First-principles data

| compound | symmetry | system | method | remark | energy of substitution [eV] |
|---|---|---|---|---|---|
| In$_{2}$GaP$_{3}$ | Pmn2$_{1}$, orthorhombic | Si$_{Ga}$ defect, 1 in 4 | r2SCAN meta-GGA | doubtful | 1.42 |